a 5-layer stack of MoSe2 in AbA BcB CaC AbA BcB stacking, sites lettered from the bottom, anions in capitals
functional: r2SCAN+rVV10
remark: not checked against measurements
electrostatic potential offset of layer 5 relative to layer 4 (averaged over each layer's atoms, layers labelled from the bottom): -55.7 mV
electron transfer into layer 5 from the underlying layer 4: 1.57 ×10¹² cm⁻²

indium diffusion along the Σ5 (210)[001] symmetric tilt grain boundary in fcc copper
functional: r2SCAN
remark: this method missed its lab check; may depend on the cell's width
vacancy-mediated migration barrier of substitutional In on Cu sites along [001], as an In–vacancy pair: 1.38 eV
vacancy-mediated migration barrier of substitutional In on Cu sites along [12̄0], as an In–vacancy pair: 1.38 eV

saturated AlN(101̄0) with one Al–NH₂ bond per topmost Al and one N–H bond per topmost N, band of the rock of NH2 bonded to Al (mixed with the Al-N stretch of NH2 bonded to Al; motion of the slab's own bonds; 4 modes per cell) at the reacting site before the step N-H* + Hf(NEtMe)4 → N-Hf(NEtMe)3* + HNEtMe, A_cell = 0.9 nm²
functional: rev-vdW-DF2
remark: less sure, as it couples to atoms that were held
ω_harm (intensity-weighted mean): 729 cm-1

diamond cubic elemental silicon, N_Si–C_Si, charge 0, C3v symmetry, local vibrational mode: the 2nd highest of 2, 2-fold degenerate
functional: r2SCAN
KE(defect N)/KE(mode): 0.79
fraction of the mode's kinetic energy on a Si atom 1.83 Å from the defect's N atom (larger fraction of 2 such atoms): 0.07
fraction of the mode's kinetic energy on a Si atom 1.83 Å from the defect's N atom (smaller fraction of 2 such atoms): 0.07
fractional contribution to the mode kinetic energy from a Si neighbour 1.84 Å away from the N of the defect: 0.07

reaction Ni(Cp)* + O* → Ni* + cyclo[CH(O)CHCHCHCH]* on Ni(111)
functional: RPBE//rev-vdW-DF2
remark: this method puts whole depositions too far uphill
ΔE_rxn (species adsorbed separately): 1.85 eV

alpha-quartz silicon(IV) oxide, Y_Si defect, charge 0, spin 1/2, about C1 symmetry, nucleus: O with 1 Si at 1.67 Å and 1 Y at 2.59 Å, with the most spin
functional: HSE06
spin-up minus spin-down p occupation in the atom's PAW sphere: 0.711 electrons

the gas-phase dissociative ionization e⁻ + TiCl2Br2 → TiClBr2 + Cl⁺ + 2 e⁻
functional: ωB97M-V//ωB97X-D3(BJ)
remark: not checked against measurements
thermodynamic threshold energy at 0 K: 16.59 eV

gas-phase reaction Si(CH3)3(NHSi(CH3)3) + Si(OH)(OSiH3)3 → Si(OH)(CH3)3 + Si(CH3)3(NHSi(OSiH3)3), second reactant: a molecular model of a lone silanol; surface modeled: silica
functional: ωB97X-D3(BJ)
length of the new silicon–oxygen bond in the first reaction product: 1.66 Å
Si-O Mayer BO (bond formed, product 1): 1.19
Hirshfeld charge of Si in the first product: 0.44 e
Si-N distance (new bond, second product): 1.69 Å
MBO(Si–N) for the new bond in the second product: 1.25
Hirshfeld charge of the reaction-site Si atom in the second product: 0.58 e

amorphous In-Ga-Zn-O (In:Ga:Zn = 4:2:3), In atom (neighbours O at 2.10, 2.20, 2.21, 2.27, 2.31 and 2.54 Å; nearest metal Ga at 3.05 Å; 4.62 Å from the defect) at an O vacancy (charge +1; the missing O was bonded to 2 In and 2 Zn; nearest metals In at 2.0 Å, Zn at 2.2 Å, Zn at 2.6 Å, In at 3.2 Å and In at 3.5 Å)
functional: HSE06 on r2SCAN geometries
remark: a learned potential made the glass; it may ionize in a larger cell; this form is never the stable one in HSE06
local s spin magnetization inside the PAW sphere: 0.011 electrons
on-site p spin magnetisation within the PAW radius: 0.000 electrons
d spin density integrated over the atom's PAW sphere: 0.000 electrons

InSb (indium monoantimonide) [F4̄3m, #216], shear displacement of 1/6[112̄] across the (111) slip plane, glide set, biaxially stretched by 2% parallel to the slip plane
functional: PBEsol on r2SCAN geometries
remark: not checked against measurements
unstable stacking-fault energy, relaxed only along the normal: 822 mJ/m²
generalised stacking fault energy at complete slip, with relaxation restricted to the normal direction: 39.5 mJ/m²

an O vacancy near the interface of SiO2 on Si(001) under 1.5% biaxial tension, 0.3 Å into the Si from interface 1, at a site bonded to 2 Si
functional: HSE06
remark: one site in one model
net spin moment, q = 0: 0.00 μB
closest Si–Si distance across the vacancy at charge 0: 2.69 Å

Si dangling bond back-bonded to two Si atoms and one O atom near the interface of the HfO₂/nitrided SiO₂/Si(001) stack, 0.4 Å into the Si from interface 1, the upper (001) face of Si against SiO2, total charge 0, reaction: Si• + H2 → Si-H + H
functional: RPBE
remark: one path at one site in one model; the released atom ends up bonded, not free; the same calculation in HSE06 missed its lab check
forward activation energy: 0.94 eV

gas-phase dissociative ionization e⁻ + TiCp → Ti + Cp⁺ + 2 e⁻
functional: PBE0-D3(BJ)//ωB97X-D3(BJ)
remark: not checked against measurements; a ground state's spin is unsure
thermodynamic threshold energy at 0 K: 12.03 eV

Ni₅Al₃ [Cmmm, #65], Al_Ni defect, Ni at 4h, with b > a
functional: r2SCAN + dilute-defect thermodynamics
remark: not checked against measurements
effective defect formation energy in the stoichiometric compound at low temperature: 1.59 eV

clean (110)-oriented RuAl surface, C atom (in C2H6Si; bonded to 3 H and Si; one of 2 alike) of reacted SiMe2Cl2 (split into C2H6Si (on Ru) and 2 × Cl (on Al and Ru)), surface concentration Γ = 1.00 nm⁻²
functional: RPBE ΔSCF on r2SCAN+rVV10 geometries
remark: its lab check passed, but had no case like this; other products may be lower
C 1s core-level binding energy relative to E_F (calibrated against one experimental peak): 283.51 eV

pristine Ru(0001), reaction Ru(EtCp)2 → Ru(EtCp)* + EtCp* (Ru(EtCp)2 = bis(ethylcyclopentadienyl)ruthenium), slab cell with a surface area of 1.01 nm²
functional: optB88-vdW//r2SCAN+rVV10
remark: r2SCAN+rVV10 missed its lab check on barriers; a higher saddle may lie on the way; a structure isn't fully relaxed; crowded by its periodic images; the adsorbed molecule has a nearly broken bond
reaction barrier from the adsorbed state: 1.47 eV